{"compound": "CoO5PV", "space_group": "C2/c", "method": "r²SCAN", "density [g/cm³]": 4.18, "energy above competing phases [meV/atom]": 0, "cohesive energy [eV/atom]": 5.60}
{"compound": "AsMn4NaS3", "space_group": "Pmm2", "method": "r²SCAN", "density [g/cm³]": 3.04, "energy above competing phases [meV/atom]": 63, "cohesive energy [eV/atom]": 3.77}
{"compound": "BBrO3Sn2", "space_group": "P-3c1", "method": "GGA-PBE", "formation energy [eV/atom]": -1.60}
{"compound": "Cu5SmSn", "space_group": "Pnma", "method": "r²SCAN", "formation energy [eV/atom]": -0.27}